Ba2Sr2Pd2Au [R3m] | MS-PBEl (remark: doubtful: it includes the strain energy of another functional's geometry) | mixing energy relative to Sr4Pd2Au and Ba4Pd2Au in the R-3m structure: 23.32 meV/atom
indium tantalate [C2/m] | vdW-DF-cx (remark: doubtful: it includes the strain energy of another functional's geometry) | ΔH_f: -2.43 eV/atom
TiV5Sb2 [P-4m2], substitutional Bi impurity at the Sb site, 1 in every 8 substituted | r2SCAN meta-GGA | substitutional energy: 1.41 eV
Ag6SnSb [P4/mmm], substitutional Ga impurity at the Sn site, 1 in every 4 substituted | BEEF-vdW | DOS near E_F (about ±0.4 eV): 0.287 states/eV per atom
Pd2Au3In2, film with its surfaces parallel to the (100) planes, around 9 Å in thickness, indices relative to the ordered structure's axes, outermost Pd exchanged for Sn | DFT (PBEsol) | calculated band gap: 0.00 eV
Hf3Ti3GeSi2 [P31m], Ta substituting for Hf, 1 in 9 | optB88-vdW | DOS near E_F (about ±0.4 eV): 0.630 states/eV per atom
Sr3Au2SnPb3 [Cm] | MACE-MPA-0 (machine-learned potential) (remark: doubtful: this method may have relaxed the cell to another structure than the given one) | ΔH_f: -0.53 eV/atom
MnPd4Cu4 [I4/mmm], (100) slab, 7.9-Å-thick slab | r2SCAN meta-GGA | DOS near E_F (about ±0.2 eV): 0.439 states/eV per atom | spin polarisation near the Fermi level: -11.70 % | largest local spin magnetic moment μ_spin: 3.987 μB
RbFeO6I [P312], (11-20) surface, 7.5 Å film | DFT (PBEsol) | γ_surf: 0.74 J m-2
LaMn6Sn4Ge2 [P6/mmm] | r2SCAN meta-GGA (remark: doubtful) | ΔH_f: -0.24 eV/atom
MoFe4 [P-1] | r2SCAN meta-GGA (remark: doubtful) | DOS near E_F (about ±0.4 eV): 0.589 states/eV per atom | spin polarisation near the Fermi level: -3.80 % | isotropic shear modulus μ (Hill approximation): 89.37 GPa | isotropic Young's modulus in the Voigt–Reuss–Hill (VRH) scheme: 232.9 GPa | largest local spin magnetic moment μ_spin: 2.574 μB | ν_H: 0.303
Zr4CuGa [P4/mcc] | DFT-LDA | calculated band gap: 0.00 eV
Co2AgAl4 [R3m] | EAM (force field) (remark: doubtful: it relaxed to a cell whose proportions differ from the given one's by over 8%; without LO-TO splitting) | highest Γ-point phonon frequency: 304 cm⁻¹
Y2HfIr3 [P4/mmm], neutral Ir vacancy (12-fold site), 24-atom supercell | r2SCAN+SOC | DOS near E_F (about ±0.4 eV): 0.524 states/eV per atom
Ta3V2N5 [P-6m2], O substituting for N (site 1 of 3), 1 in 20 | HSE06 hybrid DFT | DOS near E_F (about ±0.4 eV): 0.095 states/eV per atom
Ti2PdCu2 [P4/nmm] | PET-MAD-S 1.6 (machine-learned potential) | elastic tensor component C44: 76.20 GPa | ν_H: 0.352